Crystal	Symmetry	Case	Theory	Remark	Result
La2Ir2Al3	C2/m	-	PBEsol	-	density of states within about 0.4 eV of the Fermi energy 0.593 states/eV per atom; VRH shear modulus G 45.72 GPa; Hill Young's modulus EH 119.9 GPa; Poisson's ratio νH in the Hill approximation 0.311; aggregate compressional wave velocity VP 4.386 km/s; polycrystalline shear wave velocity 2.297 km/s
tetragonal Al4PdPt3Sr2	P-4m2	point defect Al_Pt^{0} (4-fold site), 30-atom simulation cell	TASK	-	density of states within about 0.4 eV of the Fermi energy 0.421 states/eV per atom
tetragonal Ni2SrSi2N	I4/mmm	point defect Ca_Sr, 1-in-5 replacement	PBEsol	-	density of states within about 0.4 eV of the Fermi energy 0.344 states/eV per atom
orthorhombic Ga8NiMg2	Cmmm	point defect Cd_Ga (site 2 of 3), 1-in-24 replacement	HISS	-	density of states within about 0.4 eV of the Fermi energy 0.287 states/eV per atom
tetragonal GaY2Si2	P4/mbm	point defect Si_Ga^{0}, 30-atom simulation cell	r2SCAN+SOC	-	density of states within about 0.4 eV of the Fermi energy 0.348 states/eV per atom
tetragonal In5Se8	I-4m2	-	SCAN+rVV10	doubtful: the cells may differ in a second way, such as a distortion that only some of them made, so their differences needn't come from the stated change	density of states within about 0.4 eV of the Fermi energy 0.633 states/eV per atom
hexagonal InNi3	-	-	HSE03	-	density of states within about 0.4 eV of the Fermi energy 0.407 states/eV per atom; near-EF spin polarization -37.27 %; maximum atom-resolved spin moment 0.671 Bohr magnetons
tetragonal Co2WNbTi2	I4/mmm	-	r2SCAN+rVV10	-	density of states within about 0.4 eV of the Fermi energy 0.919 states/eV per atom
tetragonal Al3TiHf12	P4/mmm	point defect Hf_i^{0}, 32-atom simulation cell	PBEsol	-	density of states within about 0.4 eV of the Fermi energy 0.933 states/eV per atom
eta-carbide-type Ni2Ti4O	-	point defect Mo_Ti (16-fold site), 1-in-16 replacement	LDA	-	density of states within about 0.4 eV of the Fermi energy 1.031 states/eV per atom; near-EF spin polarization 0.52 %; net spin magnetisation per cell 0.583 Bohr magnetons; maximum atom-resolved spin moment 0.073 Bohr magnetons
monoclinic Ni7Pt2Fe2	C2/m	-	r2SCAN	-	density of states within about 0.4 eV of the Fermi energy 0.902 states/eV per atom; near-EF spin polarization -66.75 %; maximum atom-resolved spin moment 3.061 Bohr magnetons
orthorhombic Pt5Rh6Ta	Cmmm	point defect v_Rh^{0} (next to 7 Pt, 4 Rh and 1 Ta), 36-atom simulation cell	OFR2	-	density of states within about 0.4 eV of the Fermi energy 1.162 states/eV per atom